Simulation summary

Within r2SCAN, a Zn atom (bonded to 4 O; 2.72 Å from the defect) at an O vacancy holding two H (charge 0; as two H on metals; the missing O was bonded to 2 In and 2 Zn; nearest metals Zn at 1.9 Å, In at 2.2 Å, In at 2.5 Å, Zn at 2.7 Å and Zn at 3.6 Å) in amorphous In-Zn oxide (In:Zn = 1:5) (remark: not checked against measurements; a learned potential made the glass; with the core hole its sign may differ) is found to have an initial-state Zn 1s binding-energy shift (relative to its element's mean in the defect-free film) of -0.12 eV and an initial-state Zn 1s binding-energy shift (relative to the same atom without the defect) of -0.21 eV. A Zn atom (bonded to 4 O; to 5 O without the defect; 2.59 Å from the defect) at an O vacancy holding one H (charge -1; as H on metal; the missing O was bonded to 1 Ga and 3 Zn; nearest metals Ga at 1.8 Å, Zn at 2.0 Å, Zn at 2.0 Å, Zn at 2.6 Å and In at 3.3 Å) in In-Ga-Zn oxide (amorphous, 1:3:6 metal atomic ratio) was studied in r2SCAN (remark: not checked against measurements; a learned potential made the glass; it may ionize in a larger cell; metals trap two of the electrons, and in HSE06 such forms are almost never as stable as charge +1; without the cell's charged background, about 0.2 eV higher per unit of positive charge; with the core hole its sign may differ), where its initial-state Zn 1s binding-energy shift (relative to its element's mean in the defect-free film) equals 0.02 eV and its initial-state Zn 1s binding-energy shift (relative to the same atom without the defect) equals 0.13 eV.